Within rev-vdW-DF2, an ordered monolayer of the phosphonic acid C12H11O3P (R-PO(OH)2 → RPO3H* + H*, R = biphenyl-4-yl, H* on a surface anion) on clean monoclinic ZrO2(-111) (Γ = 2.25 molecules nm⁻², 1/cell) (remark: this kind of calculation missed its lab check; such tilts were far too large; protons moved, so the layer isn't quite the equation's product) is found to have a cant angle of the chains from the surface normal of 13 degrees.
Within rev-vdW-DF2, an ordered monolayer of the sulfonic acid C4H10O3S (R-SO3H → RSO3* + ½ H2, R = butyl) on bare Au(111) (4.58 molecules per nm², 1 per cell) (remark: this kind of calculation missed its lab check; such tilts were far too large; without the herringbone reconstruction) is found to have a cant angle of the chains from the surface normal of 41 degrees.
Within rev-vdW-DF2, an ordered monolayer of the phosphonic acid C18H39O3P (R-PO(OH)2 → RPO3H* + ½ H2, R = octadecyl) on bare Pd(111) surface (Γ = 3.81 molecules nm⁻², 1/cell) (remark: this kind of calculation missed its lab check; r2SCAN+rVV10's magnetism here may be an artefact; such tilts were far too large) is found to have a cant angle of the chains from the surface normal of 49 degrees.
An ordered monolayer of the carboxylic acid C19H38O2 (R-COOH → RCOO* + H*, R = octadecyl, H* on a surface anion) on β-Ga2O3, clean (010) surface (Γ = 1.46 molecules nm⁻², 1/cell) was studied in rev-vdW-DF2 (remark: this kind of calculation missed its lab check; such tilts were far too large), where its cant angle of the chains from the surface normal equals 76 degrees.